Simulation summary

With HSE06 ΔSCF on r2SCAN+rVV10 geometries, we obtain for a C atom (in C3H8O3V; bonded to H, O and 2 C) of the adsorbed product of the step O-VO(OiPr)2* + H2O → O-VO(OH)(OiPr)* + iPrOH (earlier: VO(OiPr)3 binds at O-H and loses OiPr as iPrOH) on OH-terminated α-cristobalite SiO2(101) bearing 4.9 single Si–OH groups per square nanometer (0.61 nm⁻² coverage) (remark: not checked against measurements; the product may have lower forms) a core-level C 1s binding-energy shift (relative to C bonded to H, O and 2 C in gaseous VO(OiPr)3) of 0.22 eV. With r2SCAN ΔSCF on r2SCAN+rVV10 geometries, we obtain for a C atom (in C12H33HfN4; bonded to 3 H and N; C-N 1.48 Å) of reacted Hf(NEtMe)4 (turned into C12H33HfN4 (with H from the slab, on O)) on OH/NH-terminated β-Si3N4(0001) with 6.0 OH nm⁻² and 6.0 NH nm⁻² (0.67 nm⁻² coverage) (remark: not checked against measurements; the surface is metastable, as it has a lower form; other products may be lower) a core-level C 1s binding-energy shift (relative to C bonded to 3 H and N in gaseous Hf(NEtMe)4, a mean over 4 such atoms) of 0.90 eV, an initial-state part of the C 1s shift (relative to C bonded to 3 H and N in gaseous Hf(NEtMe)4, a mean over 4 such atoms) of 1.68 eV and a final-state (screening) part of the C 1s shift (relative to C bonded to 3 H and N in gaseous Hf(NEtMe)4, a mean over 4 such atoms) of -0.78 eV. Calculations on a C atom (bonded to 3 H and C; one of 6 alike) of intact adsorbed W(NtBu)2(NMe2)2 on hydroxylated monoclinic HfO2(-111), with 2.3 terminal OH and 2.3 bridging OH per nm² (coverage 0.57 per nm²) with r2SCAN ΔSCF on r2SCAN+rVV10 geometries (remark: not checked against measurements; at best metastable, as a reacted form is lower) yield a core-level C 1s binding-energy shift (relative to C bonded to 3 H and C in gaseous W(NtBu)2(NMe2)2) of 0.11 eV, an initial-state part of the C 1s shift (relative to C bonded to 3 H and C in gaseous W(NtBu)2(NMe2)2) of 0.76 eV and a final-state (screening) part of the C 1s shift (relative to C bonded to 3 H and C in gaseous W(NtBu)2(NMe2)2) of -0.65 eV. With r2SCAN ΔSCF on r2SCAN+rVV10 geometries, we obtain for a C atom (in C2H6N; bonded to 3 H and N; C-N 1.47 Å) of the adsorbed product of the step Ti(NMe2)4 → Ti(NMe2)3* + NMe2* on Ru(0001), with a quarter layer of O in hcp hollows (2×2) (coverage 0.99 per nm²) (remark: not checked against measurements; the product may have lower forms) a core-level C 1s binding-energy shift (relative to C bonded to 3 H and N in gaseous Ti(NMe2)4, a mean over 8 such atoms, after adding the adsorbate-free surface's work function) of -0.33 eV, an initial-state part of the C 1s shift (relative to C bonded to 3 H and N in gaseous Ti(NMe2)4, a mean over 8 such atoms, after adding the adsorbate-free surface's work function) of 2.00 eV and a final-state (screening) part of the C 1s shift (relative to C bonded to 3 H and N in gaseous Ti(NMe2)4, a mean over 8 such atoms, after adding the adsorbate-free surface's work function) of -2.33 eV.